Compound, Space group, Case, Method, Computed band gap [eV]
PdNi2Si2, I4/mmm, at 6 GPa, WC, 0.00